crystal  system  theory  remark  result
amorphous Ga-Zn mixed oxide with a molar Ga-to-Zn ratio of 2:1  O atom (bonded to 2 Ga and 1 Zn at 1.81 to 2.06 Å), non-defective cell, melt-quench realization 8  HSE06 on r²SCAN geometries  such values missed their lab check; a learned potential made the glass  quadrupole coupling C_Q of ¹⁷O 5.18 MHz
amorphous In-Ga mixed oxide with a molar In-to-Ga ratio of 1:2  O atom (bonded to 3 Ga at 1.84 to 2.00 Å), non-defective cell, melt-quench realization 8  HSE06 on r²SCAN geometries  such values missed their lab check; a learned potential made the glass  quadrupole coupling C_Q of ¹⁷O 5.92 MHz
amorphous indium gallium zinc oxide with an atomic ratio of In:Ga:Zn = 4:1:1  O atom (bonded to 3 In and 1 Ga at 1.94 to 2.30 Å), non-defective cell, melt-quench realization 6  HSE06 on r²SCAN geometries  such values missed their lab check; a learned potential made the glass  quadrupole coupling C_Q of ¹⁷O -2.46 MHz
amorphous Ga-Zn oxide (Ga:Zn = 1:1)  O atom (bonded to 2 Ga and 1 Zn at 1.84 to 2.11 Å), defect-free, quenched sample 4  HSE06 on r²SCAN geometries  such values missed their lab check; a learned potential made the glass; the sign means little, as η is near 1  quadrupole coupling C_Q of ¹⁷O -4.38 MHz
amorphous In-Ga-Zn oxide (In:Ga:Zn = 3:2:1)  O atom (bonded to 1 In, 2 Ga and 1 Zn; 3.92 Å from the defect) at interstitial H (charge -1; as a hydroxyl; nearest metals In at 2.6 Å, Zn at 2.6 Å, In at 2.7 Å, Ga at 2.8 Å and Ga at 3.0 Å)  r²SCAN  such values missed their lab check; a learned potential made the glass; it may ionize in a larger cell; metals trap two of the electrons, and in HSE06 such forms are almost never as stable as charge +1  quadrupole coupling C_Q of ¹⁷O -2.55 MHz; field-gradient asymmetry η 0.50
amorphous indium gallium zinc oxide with an atomic ratio of In:Ga:Zn = 1:4:1  O atom (bonded to 1 Ga and 3 Zn; to 1 Ga and 2 Zn without the defect; 2.66 Å from the defect) at an O vacancy holding two H (charge +2; as one H on metal and a hydroxyl; the missing O was bonded to 1 In, 1 Ga and 1 Zn; nearest metals Ga at 2.1 Å, Zn at 2.2 Å, In at 2.7 Å, Ga at 2.8 Å and Zn at 3.1 Å)  HSE06 on r²SCAN geometries  such values missed their lab check; a learned potential made the glass  quadrupole coupling C_Q of ¹⁷O -2.83 MHz
amorphous In-Zn mixed oxide with a molar In-to-Zn ratio of 1:2  O atom (bonded to 4 Zn; 3.07 Å from the defect) at interstitial H (charge -1; as a hydroxyl; nearest metals Zn at 2.4 Å, Zn at 2.4 Å, In at 2.6 Å, In at 2.7 Å and Zn at 2.7 Å)  r²SCAN  such values missed their lab check; a learned potential made the glass; it may ionize in a larger cell; metals trap two of the electrons, and in HSE06 such forms are almost never as stable as charge +1; includes a lasting rearrangement of the glass  quadrupole coupling C_Q of ¹⁷O -1.61 MHz; field-gradient asymmetry η 0.52
amorphous In-Ga oxide (In:Ga = 1:5)  O atom (bonded to 3 Ga; 2.71 Å from the defect) at interstitial H (charge +1; as a hydroxyl; nearest metals Ga at 2.4 Å, Ga at 2.6 Å, Ga at 2.7 Å, In at 2.8 Å and In at 2.9 Å)  r²SCAN  such values missed their lab check; a learned potential made the glass  quadrupole coupling C_Q of ¹⁷O 4.69 MHz; field-gradient asymmetry η 0.57
amorphous indium gallium zinc oxide with an atomic ratio of In:Ga:Zn = 2:3:1  O atom (bonded to 3 In and 1 Ga; to 2 In and 1 Ga without the defect; 2.48 Å from the defect) at an O vacancy holding one H (charge -1; as H on metal; the missing O was bonded to 1 In, 2 Ga and 1 Zn; nearest metals Ga at 1.6 Å, Ga at 1.8 Å, Zn at 2.5 Å, In at 2.8 Å and Ga at 3.3 Å)  LAK on r²SCAN geometries  such values missed their lab check; a learned potential made the glass; metals trap two of the electrons, and in HSE06 such forms are almost never as stable as charge +1  quadrupole coupling C_Q of ¹⁷O 3.14 MHz
amorphous indium gallium zinc oxide with an atomic ratio of In:Ga:Zn = 1:3:2  O atom (bonded to 2 Ga and 1 Zn; 3.84 Å from the defect) at an O vacancy (charge 0; the missing O was bonded to 1 In and 2 Ga; nearest metals Ga at 1.8 Å, In at 1.8 Å, Ga at 2.8 Å, Ga at 3.3 Å and Zn at 3.3 Å)  LAK on r²SCAN geometries  such values missed their lab check; a learned potential made the glass  quadrupole coupling C_Q of ¹⁷O 5.02 MHz
amorphous In-Ga mixed oxide with a molar In-to-Ga ratio of 2:1  O atom (bonded to 2 In and 1 Ga; 2.89 Å from the defect) at an O vacancy holding two H (charge 0; as two H on metals; the missing O was bonded to 2 In and 1 Ga; nearest metals Ga at 1.9 Å, In at 2.0 Å, In at 2.1 Å, In at 3.4 Å and In at 3.8 Å)  LAK on r²SCAN geometries  such values missed their lab check; a learned potential made the glass; the structure isn't a minimum in HSE06; includes a lasting rearrangement of the glass  quadrupole coupling C_Q of ¹⁷O -4.36 MHz
low-density amorphous structure of InGaZnO4 at 5.53 grams per cubic centimetre  O atom (neighbours Ga at 1.89 Å (which has 4 O), Zn at 1.93 Å (4 O), Zn at 1.96 Å (4 O); 2.8 Å from the defect) at an O vacancy holding one H (charge -1; as H on metal; the missing O was bonded to 1 Ga and 2 Zn; nearest metals Zn at 1.2 Å, Zn at 1.8 Å, Ga at 1.9 Å, Zn at 3.3 Å and Ga at 3.8 Å)  LAK on r²SCAN geometries  such values missed their lab check; a learned potential made the glass; it may ionize in a larger cell; metals trap two of the electrons, and in HSE06 such forms are almost never as stable as charge +1  quadrupole coupling C_Q of ¹⁷O 3.28 MHz; field-gradient asymmetry η 0.73
amorphous In-Ga mixed oxide with a molar In-to-Ga ratio of 1:1  O atom (bonded to 2 In and 1 Ga; 3.19 Å from the defect) at interstitial H (charge -1; as H on metal; nearest metals Ga at 1.7 Å, In at 1.8 Å, Ga at 2.7 Å, In at 3.1 Å and Ga at 3.3 Å)  LAK on r²SCAN geometries  such values missed their lab check; a learned potential made the glass; usually not the lowest form at this charge; includes a lasting rearrangement of the glass  quadrupole coupling C_Q of ¹⁷O 4.79 MHz
amorphous indium gallium zinc oxide with an atomic ratio of In:Ga:Zn = 2:1:3  O atom (bonded to 3 In and 1 Zn; 2.90 Å from the defect) at interstitial H (charge -1; as H on metal; nearest metals Zn at 1.7 Å, Zn at 1.9 Å, Zn at 2.5 Å, Zn at 2.8 Å and Zn at 3.1 Å)  r²SCAN  such values missed their lab check; a learned potential made the glass; usually not the lowest form at this charge; includes a lasting rearrangement of the glass  quadrupole coupling C_Q of ¹⁷O -2.08 MHz; field-gradient asymmetry η 0.45
amorphous indium gallium zinc oxide with an atomic ratio of In:Ga:Zn = 1:1:4  O atom (bonded to 1 In, 1 Ga and 2 Zn; to 1 In, 1 Ga and 1 Zn without the defect; 2.86 Å from the defect) at interstitial H (charge -1; as H on metal; nearest metals In at 1.8 Å, In at 2.1 Å, Zn at 2.2 Å, Zn at 2.4 Å and Zn at 3.2 Å)  HSE06 on r²SCAN geometries  such values missed their lab check; a learned potential made the glass; usually not the lowest form at this charge; the sign means little, as η is near 1  quadrupole coupling C_Q of ¹⁷O -3.53 MHz
amorphous Ga-Zn mixed oxide with a molar Ga-to-Zn ratio of 1:2  O atom (bonded to 4 Zn; 3.81 Å from the defect) at interstitial H (charge +1; as a hydroxyl; nearest metals Ga at 2.5 Å, Zn at 2.5 Å, Zn at 2.8 Å, Ga at 3.0 Å and Zn at 3.3 Å)  HSE06 on r²SCAN geometries  such values missed their lab check; a learned potential made the glass; includes a lasting rearrangement of the glass; the sign means little, as η is near 1  quadrupole coupling C_Q of ¹⁷O 2.07 MHz
amorphous In-Ga mixed oxide with a molar In-to-Ga ratio of 3:1  O atom (bonded to 3 In; 3.83 Å from the defect) at an O vacancy holding one H (charge +1; as H on metal; the missing O was bonded to 3 In and 1 Ga; nearest metals In at 2.0 Å, In at 2.1 Å, Ga at 2.1 Å, In at 2.7 Å and Ga at 3.7 Å)  LAK on r²SCAN geometries  such values missed their lab check; a learned potential made the glass  quadrupole coupling C_Q of ¹⁷O 4.44 MHz
amorphous In-Ga-Zn oxide (In:Ga:Zn = 2:1:1)  O atom (bonded to 1 In and 2 Ga; 3.47 Å from the defect) at an O vacancy with one H 3.7 Å away (charge -1; as H on metal; the missing O was bonded to 1 In, 1 Ga and 1 Zn; the metals nearest to the vacant site are In at 2.2 Å, In at 2.6 Å, Ga at 3.3 Å, Zn at 3.6 Å and Ga at 3.8 Å)  r²SCAN  such values missed their lab check; a learned potential made the glass; it may ionize in a larger cell; metals trap two of the electrons, and in HSE06 such forms are almost never as stable as charge +1; includes a lasting rearrangement of the glass  quadrupole coupling C_Q of ¹⁷O 5.95 MHz; field-gradient asymmetry η 0.59
amorphous indium gallium zinc oxide with an atomic ratio of In:Ga:Zn = 10:1:1  O atom (bonded to 2 In and 1 Ga at 1.87 to 2.51 Å), non-defective cell, melt-quench realization 6  r²SCAN  such values missed their lab check; a learned potential made the glass  quadrupole coupling C_Q of ¹⁷O 4.17 MHz; field-gradient asymmetry η 0.78
amorphous In-Zn mixed oxide with a molar In-to-Zn ratio of 1:1  O atom (bonded to 3 In and 1 Zn; 2.37 Å from the defect) at an O vacancy with one H 4.6 Å away (charge -1; as H on metal; the missing O was bonded to 3 In and 1 Zn; the metals nearest to the vacant site are In at 1.7 Å, In at 2.3 Å, In at 2.5 Å, In at 2.5 Å and Zn at 3.5 Å)  LAK on r²SCAN geometries  such values missed their lab check; a learned potential made the glass; it may ionize in a larger cell; metals trap two of the electrons, and in HSE06 such forms are almost never as stable as charge +1  quadrupole coupling C_Q of ¹⁷O -2.49 MHz
amorphous In-Zn mixed oxide with a molar In-to-Zn ratio of 2:1  O atom (bonded to 2 In and 1 Zn; to 2 In and 2 Zn without the defect; 3.45 Å from the defect) at interstitial H (charge -1; as H on metal; nearest metals In at 2.0 Å, In at 2.1 Å, In at 2.8 Å, In at 3.0 Å and Zn at 3.0 Å)  r²SCAN  such values missed their lab check; a learned potential made the glass; usually not the lowest form at this charge; includes a lasting rearrangement of the glass  quadrupole coupling C_Q of ¹⁷O 3.22 MHz; field-gradient asymmetry η 0.22
amorphous indium gallium zinc oxide with an atomic ratio of In:Ga:Zn = 1:2:1  O atom (bonded to 2 In, 1 Ga and 1 Zn; 3.15 Å from the defect) at interstitial H (charge +1; as a hydroxyl; nearest metals Ga at 2.4 Å, Ga at 2.8 Å, Ga at 2.8 Å, Zn at 2.8 Å and Ga at 2.9 Å)  HSE06 on r²SCAN geometries  such values missed their lab check; a learned potential made the glass; includes a lasting rearrangement of the glass  quadrupole coupling C_Q of ¹⁷O -1.65 MHz
amorphous In-Zn mixed oxide with a molar In-to-Zn ratio of 1:3  O atom (bonded to 4 Zn at 1.93 to 2.07 Å) (the higher in coupling of 2 such), non-defective cell, melt-quench realization 5  HSE06 on r²SCAN geometries  such values missed their lab check; a learned potential made the glass  quadrupole coupling C_Q of ¹⁷O 2.06 MHz
amorphous In2O3  O atom (bonded to 4 In; 2.92 Å from the defect) at interstitial H (charge -1; as H on metal; nearest metals In at 1.8 Å, In at 2.0 Å, In at 3.1 Å, In at 3.2 Å and In at 3.2 Å)  LAK on r²SCAN geometries  such values missed their lab check; a learned potential made the glass; usually not the lowest form at this charge  quadrupole coupling C_Q of ¹⁷O 1.67 MHz